Calculated properties

Calculations on CO₂-III [Cmce] with r²SCAN+D3(BJ)-ATM yield an energy relative to the P42/mnm phase of -0.47 meV/atom.